r2SCAN+rVV10 predicts that K3Al2As3 in P21/m has a m<sub>h</sub>* (∥ b) of 0.70 mₑ, a m<sub>h</sub> at 3° to [001] of 1.4 mₑ and a hole eff. mass (3° from bc-plane normal) of 3.6 mₑ.